Computed values

Calculations on C on Cd's site in zinc-blende CdS [F-43m] with r2SCAN meta-GGA yield a number of unpaired electrons in the +2 charge state of 0.0, a number of unpaired electrons in the +1 charge state of 1, a number of unpaired electrons in the 0 charge state of 0.0 and a μ_C in the PAW sphere at defect charge state q = +1 of 0.40 μB.
With r2SCAN+rVV10, we obtain for atomic H adsorbed on AlN(0001) where three quarters of the top Al atoms bear OH and one quarter bear H₂O (coverage 1.00 per nm²) (remark: the program warned about an electronic state; a self-trapped state could be lower; the gap nearly closes, so it's sensitive to the cell and method; the slab has an unscreened polarization field; the surface is metastable, as it has a lower form; a bond of the surface opens) a nonlocal dispersion component of E_ads of -0.12 eV, a change in zero-point vibrational energy on adsorption of 0.30 eV and a maximum harmonic frequency of the adsorbate of 3680 cm⁻¹.